an O vacancy in the near-interface region of crystalline monoclinic HfO2(001) on amorphous SiO2 (2.2 Å into the amorphous SiO2 from interface 1, total charge 0, reaction: among the atoms of Si-Si + NH3, a step that breaks Si-Si and N-H and forms Hf-O, Hf-N, Hf-O, Si-O and Si-H) was studied in r2SCAN meta-GGA (remark: one path at one site in one model; a more direct path may be much lower; not checked against measurements), where its energy of the transition state with respect to the neutral site plus free NH3 equals 0.36 eV.